Calculated properties

Crystal & Space group & Method & Remark & Result \\
\hline
SnGeSb$_{4}$Te$_{8}$ & P2/m & rev-vdW-DF2 & - & distance from antimony to the closest atom in its first coordination shell 3.018 Å; maximum distance from Sb to its first-shell neighbors 3.242 Å \\
Al$_{2}$AsSb & Cm & GGA-PBEsol & - & distance from antimony to the closest atom in its first coordination shell 2.604 Å; maximum distance from Sb to its first-shell neighbors 2.681 Å \\
BiSbNb$_{2}$Cl$_{16}$ & C2 & PBE+D3(BJ) & - & distance from antimony to the closest atom in its first coordination shell 2.378 Å; maximum distance from Sb to its first-shell neighbors 2.378 Å \\
NaSb$_{2}$NbO$_{6}$ & P4mm & PBE+D3(BJ) & doubtful & distance from antimony to the closest atom in its first coordination shell 1.993 Å \\